crystal & symmetry & case & theory & remark & result \\
\hline
TiZr$_2$O$_6$ & Immm & under 6 GPa & DFT-PBE & - & lattice constant a 3.548 angstrom; b 4.988 angstrom; length of lattice vector c 10.52 angstrom; volumetric mass density 5.824 g/cm3; mean distance to the closest neighbouring atom 2.120 angstrom; smallest first-neighbour distance of zirconium 2.166 angstrom \\
Hf$_3$Zr$_2$TiN$_6$ & Cm & uniaxial strain ε = +1% along [100] & DFT-PBE & - & d$_{max}$ from Ti to its first coordination shell 2.322 angstrom; average strain perpendicular to the loading direction -0.194 % \\
Ga$_3$B$_3$N$_5$Sb & P3m1 & - & rev-vdW-DF2 & doubtful & near-Fermi-level density of states (DOS, window half-width ≈ 0.4 eV) 0.244 states/eV per atom \\
RbSnBr$_3$ & Pm-3m & -1% (111) biaxial strain & PBE+D3(BJ)+SOC & doubtful: the gap is so narrow that the bands may be inverted & directionally averaged hole effective mass (harmonic mean) 0.041 m_0 \\